tetragonal InAlZnTi₃ (space group I4/mmm, tetragonal)
functional: SevenNet-l3i5 (machine-learned potential)
heat of formation: -0.29 eV per atom

orthorhombic Sc₄BS₃ (space group Cmmm, orthorhombic)
functional: TM
heat of formation: -1.68 eV per atom